Simulation summary

crystal  symmetry  functional  undoped carriers of each sign (900 K) [per cm³]
CdZn₂Te₃  Cc  r²SCAN + SOC  4.3e+15